Calculated properties

crystal; symmetry; system; functional; adsorption energy of N by BEEF-vdW [eV]
yttrium osmium boride (YOs₂B₂); Fddd, orthorhombic; (111)-oriented surface; BEEF-vdW, on RPBE's structures; -1.07